{"formula": "ZrSn2S4Se2", "sg": "P3m1", "xc": "HSE06+D3(BJ)", "theoretical E_g^dir [eV]": 1.860}
{"formula": "MgScCu", "sg": "I4mm", "xc": "r²SCAN", "wavenumber of the lowest-lying optical phonon at the Brillouin zone centre (negative if imaginary) [cm-1]": 176.9, "e-ph resistivity at 300 K (I ∥ ab) [uOhm cm]": 16.42, "phonon-limited resistivity along the c axis at 300 K [uOhm cm]": 19.03, "dimensionless electron–phonon coupling λ_el-ph": 0.408, "electron mean free path at 300 K [nm]": 6.609}
{"formula": "TiW5Si4", "sg": "P4/mmm", "xc": "LDA", "average DOS within approximately ±0.2 eV of the Fermi level [states/eV per atom]": 0.792}
{"formula": "Rb2Na2HgAs2", "sg": "R-3m", "xc": "GGA-PBEsol", "theoretical E_g^dir [eV]": 0.603}
{"formula": "Ti2NbIn", "sg": "P4/mmm", "xc": "PET-OMat-S (machine-learned potential)", "elastic tensor component C44 [GPa]": 65.94, "ν_VRH": 0.331, "longitudinal sound velocity v_l (polycrystalline) [km s⁻¹]": 4.789, "speed of sound (shear waves, polycrystal) [km s⁻¹]": 2.405, "Debye temperature derived from elastic moduli [K]": 303.1}
{"formula": "Y4AsS3", "sg": "I4/mmm", "xc": "optB88-vdW", "average DOS within approximately ±0.2 eV of the Fermi level [states/eV per atom]": 0.414}
{"formula": "NbNiGe", "sg": "I4/mmm", "xc": "r²SCAN", "heat of formation [eV/atom]": -0.48}
{"formula": "CdAlSbSe", "sg": "R3m", "case": "(0001) biaxial strain, ε = -2.4%", "xc": "PET-OMat-S (machine-learned potential)", "volume per atom [Å³/atom]": 28.9}
{"formula": "Mo5W4", "sg": "P-3m1", "xc": "GGA-PBEsol", "ρ(300 K) [uOhm cm]": 6.1}
{"formula": "Mn3Pt", "sg": "P6_3/mmc", "case": "in the unit cell of Mn3Pb", "xc": "MACE-MPA-0 (machine-learned potential)", "remark": "without LO-TO splitting", "highest-frequency Γ mode without LO–TO splitting [cm-1]": 220}
{"formula": "dicesium pentafluoroaluminate", "sg": "P4/mmm", "xc": "r²SCAN", "wavenumber of the lowest-lying optical phonon at the Brillouin zone centre (negative if imaginary) [cm-1]": 57.56}
{"formula": "K2HfNbO6", "sg": "Fm-3m", "xc": "r²SCAN", "average DOS within approximately ±0.2 eV of the Fermi level [states/eV per atom]": 0.506, "VRH shear modulus G [GPa]": 101.5, "Young's modulus E in the Hill approximation [GPa]": 255.0, "elastic tensor component C11 [GPa]": 379.7, "elastic tensor component C12 [GPa]": 71.56, "elastic tensor component C44 [GPa]": 76.29}